r²SCAN run on monoclinic Ag3Ta5S12 in Cm finished: total magnetic moment per atom = 0.0 μB/atom
r2SCAN+rVV10 run on cubic Fe3PtN in Pm-3m finished: total magnetic moment per atom = 1.7 μB/atom; vs expt.: saturation moment per atom = 1.55 μB
r²SCAN run on hexagonal scandium monotelluride in P63/mmc, spin-paired calculation finished: shear elastic modulus = 40 GPa, Young's modulus of elasticity = 100 GPa
r²SCAN run on Gd2BeB2C2 in Cmmm finished: max. atomic moment = 6.96 μB, spontaneous magnetization = 1.80 T, magnitude of the spin polarization at the Fermi level = 3 %, E(lowest non-FM order) − E(FM) = 3 meV per magnetic atom